formula; space group; system; theory; remark; result
PdPtSi2; P21/m; -1.5% uniaxial strain along [010]; DFT-PBE; doubtful: the k-mesh, or the interpolation on it, may be too coarse; near-Fermi-level density of states (DOS, window half-width ≈ 0.2 eV) 0.246 states/eV per atom
In2Sr; P6_3/mmc, No. 194; +2% [1-100] uniaxial strain; revTPSS; -; near-Fermi-level density of states (DOS, window half-width ≈ 0.2 eV) 0.184 states/eV per atom
Na4SrCS; P-6m2; -; LAK; -; near-Fermi-level density of states (DOS, window half-width ≈ 0.2 eV) 0.129 states/eV per atom
rock salt VC; -; -; DFT (LDA); -; "near-Fermi-level density of states (DOS, window half-width ≈ 0.2 eV) 0.545 states/eV per atom; mean magnitude of the group velocity on the Fermi surface 4.798 10⁵ m/s"
RuNiCo; Imm2, No. 44; -; DFT-PBEsol; -; "near-Fermi-level density of states (DOS, window half-width ≈ 0.2 eV) 1.249 states/eV per atom; mean magnitude of the group velocity on the Fermi surface 2.501 10⁵ m/s"
MoW2Nb2; Cm, No. 8; -; DFT (LDA); -; near-Fermi-level density of states (DOS, window half-width ≈ 0.2 eV) 0.512 states/eV per atom
TiHfN; Cmmm, No. 65; -1.2% [010] uniaxial strain; r2SCAN+SOC; -; near-Fermi-level density of states (DOS, window half-width ≈ 0.2 eV) 0.406 states/eV per atom
GaCo3Mn3Ge; P4mm, No. 99; -; DFT-PBE; -; "near-Fermi-level density of states (DOS, window half-width ≈ 0.2 eV) 0.817 states/eV per atom; DOS spin polarization near EF 7.00 %; maximum local spin moment 2.208 μB"
TiTaW2N4; P3m1; at 6 GPa; DFT-PBE; -; near-Fermi-level density of states (DOS, window half-width ≈ 0.2 eV) 0.501 states/eV per atom
CuAlAsI; -; sheet, +4.8% biaxial strain in its plane; DFT-PBEsol; -; near-Fermi-level density of states (DOS, window half-width ≈ 0.2 eV) 0.573 states/eV per atom
NiAs-type TiAs; -; -0.8% biaxial strain parallel to (0001); DFT-PBEsol; -; "near-Fermi-level density of states (DOS, window half-width ≈ 0.2 eV) 0.807 states/eV per atom; mean magnitude of the group velocity on the Fermi surface 3.042 10⁵ m/s; strain energy 1.442 meV atom⁻¹; average in-plane stress (tensile positive) -0.979 GPa"
FeB-type TiSi; -; -3.6% [010] uniaxial strain, lateral dimensions fixed; DFT-PBE; -; "near-Fermi-level density of states (DOS, window half-width ≈ 0.2 eV) 0.337 states/eV per atom; strain energy 17.88 meV atom⁻¹; uniaxial stress (tension positive) -10.50 GPa"